Calculated properties

At the hybrid DFT (HSE06) level, the Y-Zn-Al compound Y₂ZnAl (space group Imm2) shows a computed band gap of 0.00 eV. According to HSE06+D3(BJ), AlGaSe2 (space group Cm) (on the lattice of AlGaTe2) has a computed smallest valence-to-conduction band gap at the same k-point of 1.815 eV. At the hybrid DFT (HSE06) level, NaHClBr (space group Cm) (biaxially strained by -0.75% in the (100) plane) shows a computed smallest valence-to-conduction band gap at the same k-point of 5.741 eV. At the DFT (r2SCAN) level, Li2MgGeSeS3 (space group P1) shows an avg. distance from Se to its 4 NNs of 2.505 Å.